Ba2SrAg3Bi4 in P-4m2
functional: r2SCAN+rVV10
electrons per atom (filled shells, Ba 5p): 6.0
band centre from the Fermi level (filled shells, Ba 5p): -14.25 eV
electrons per atom (filled shells, Ag 4d): 9.9
band centre from the Fermi level (filled shells, Ag 4d): -4.86 eV
electrons per atom (filled shells, Bi 6s): 1.8
band centre from the Fermi level (filled shells, Bi 6s): -10.85 eV